First-principles data

| crystal | symmetry | functional | remark | E_f [eV/atom] |
|---|---|---|---|---|
| Sn3Si4C3 | Cm | LDA | doubtful: it includes the strain energy of another functional's geometry | 0.41 |